Computed values

harmonic phonons in HSE06 (as a correction to r²SCAN's, with PBEsol+U's Born charges) gives Rb3FeO3 (C2/m) a highest phonon at Γ without the LO shift by HSE06 of 641 cm⁻¹, a lowest optical phonon at Γ (negative if imaginary) by HSE06 of 41 cm⁻¹, a lowest phonon among the waves that double the cell (negative if imaginary) by HSE06 of -9 cm⁻¹ and a top of the phonon spectrum by HSE06 of 651 cm⁻¹.

harmonic phonons in HSE06 (with PBEsol+U's Born charges) gives CuMn2O5 (C2/c) a highest phonon at Γ without the LO shift by HSE06 of 869 cm⁻¹, a most imaginary phonon (negative, or 0 if there is none) by HSE06 of -98 cm⁻¹, a lowest optical phonon at Γ (negative if imaginary) by HSE06 of -98 cm⁻¹, a lowest phonon among the waves that double the cell (negative if imaginary) by HSE06 of -95 cm⁻¹ and a top of the phonon spectrum by HSE06 of 895 cm⁻¹.